Q: What does PBE+D3(BJ) give for MgNSe3 [R-3]?
A: The formation energy from the elements is -0.05 eV atom⁻¹.

Task: estimate the MACE-MPA-0 (machine-learned potential) result for a neutral nickel-on-platinum antisite defect (NiPt) in PtNiSi2 [P4mm] (32 atoms per supercell, pure elements as reference).
Answer: formation energy E_f 0.34 eV

Task: estimate the LDA result for In6Te2SeS3 [Cm] (remark: doubtful: it includes the strain energy of another functional's geometry).
Answer: E_mix (ref. In2SeS and In2TeS, both R3m) -1.207 meV per atom

Task: estimate the PBEsol result for the (0 1 0) face of Si2C (disilicon carbide) [C2221] (3.7 Å thick film) (remark: doubtful: it includes the strain energy of another functional's geometry).
Answer: E_surf 1.22 J/m²

Task: estimate the PBEsol result for a neutral Na vacancy in Au2Na [Fd-3m] (24-atom cell, Na-rich).
Answer: formation energy E_f 1.51 eV

Task: estimate the revPBE result for In2AlP2As [Cm].
Answer: V/N 25.8 A^3/atom

Task: estimate the PBEsol result for InPb(0 1 0) surface [C2/m] (3.4 Å thick film).
Answer: E_vac − EF 3.95 eV

Task: estimate the PBEsol+D3 result for zinc incorporated on the aluminum sublattice (ZnAl) (site 2 of 4) in Al4Te2SeS [P3m1] (substituted fraction x = 1/16) (remark: doubtful: the moment doesn't fit the electron count, so bands are partly filled on this k-mesh).
Answer: computed largest spacing between adjacent energy levels near the Fermi level 0.608 eV and computed E_gap (HOMO-LUMO) 0.000 eV

Q: What does PBE+D3 give for BeZnGe2As2P2 [C2]?
A: The electron band mass is 0.21 m_0.

Task: estimate the GFN1-xTB (tight binding) result for GaB5N5P [P3m1] (remark: doubtful: it relaxed to a cell whose proportions differ from the given one's by over 8%).
Answer: DOS near EF (about ±0.4 eV) 0.262 states/eV per atom

Q: What does WC give for a neutral oxygen interstitial defect (O_i) in CV2 [P-3m1] (supercell size: 27 atoms, chemical potential limit: V-rich) (remark: doubtful: it includes the strain energy of another functional's geometry)?
A: The formation energy E_f is -3.31 eV.

Q: What does PBE give for the (0001) surface of GaAlO3 [R-3] (4.5 Å film)?
A: The mean nearest-neighbour distance is 1.822 Å, the film thickness measured between the outermost atomic centers is 2.805 Å and the shortest interatomic distance is 1.800 Å.